| formula | space group | system | theory | result |
|---|---|---|---|---|
| SSb2Te2 | #10 | - | rev-vdW-DF2 | isotropic shear modulus μ (Hill approximation) 20.34 GPa; Young's modulus (Voigt–Reuss–Hill average) 50.79 GPa; Poisson's ratio (Hill) 0.248 |
| AuLuO2 | #166 | - | SevenNet-l3i5 (machine-learned potential) | isotropic shear modulus μ (Hill approximation) 28.45 GPa; Young's modulus (Voigt–Reuss–Hill average) 79.16 GPa; elastic constant C11 165.1 GPa; elastic constant C12 70.84 GPa; elastic constant C13 100.3 GPa; elastic constant C33 263.1 GPa |
| Al2As4Ca2Sr | #12 | - | PET-MAD-S 1.6 (machine-learned potential) | isotropic shear modulus μ (Hill approximation) 17.39 GPa; Young's modulus (Voigt–Reuss–Hill average) 45.87 GPa; Poisson's ratio (Hill) 0.319; aggregate compressional wave velocity V_P 4.116 km/s; polycrystalline transverse sound velocity 2.121 km/s; Debye temperature from elastic constants 242.2 K |
| KBrF6 | R-3m | - | GGA-PBEsol | isotropic shear modulus μ (Hill approximation) 6.82 GPa; Young's modulus (Voigt–Reuss–Hill average) 18.08 GPa; elastic constant C11 26.46 GPa; elastic constant C12 15.78 GPa; elastic constant C13 8.87 GPa |
| SiGe | I-4 | on the lattice of SiSn | GFN1-xTB (tight binding) | isotropic shear modulus μ (Hill approximation) 28.24 GPa; Young's modulus (Voigt–Reuss–Hill average) 70.24 GPa; elastic constant C11 82.54 GPa; elastic constant C12 27.66 GPa; elastic constant C13 26.85 GPa; elastic constant C33 83.33 GPa |
| Cl5K3Mn | #140 | - | r²SCAN | isotropic shear modulus μ (Hill approximation) 9.02 GPa; Young's modulus (Voigt–Reuss–Hill average) 22.85 GPa; elastic constant C11 24.27 GPa; elastic constant C12 8.82 GPa; elastic constant C13 13.67 GPa; elastic constant C33 27.50 GPa |
| HfMgRh4Zn2 | #123 | - | PET-MAD-S 1.6 (machine-learned potential) | isotropic shear modulus μ (Hill approximation) 86.98 GPa; Young's modulus (Voigt–Reuss–Hill average) 222.8 GPa; elastic constant C11 293.6 GPa; elastic constant C12 95.40 GPa; elastic constant C13 115.2 GPa; elastic constant C33 284.5 GPa |
| AlCa2IrO6 | #12 | - | MACE-MPA-0 (machine-learned potential) | isotropic shear modulus μ (Hill approximation) 55.29 GPa; Young's modulus (Voigt–Reuss–Hill average) 149.1 GPa; Poisson's ratio (Hill) 0.348; aggregate compressional wave velocity V_P 6.353 km/s; polycrystalline transverse sound velocity 3.066 km/s; Debye temperature from elastic constants 459.1 K |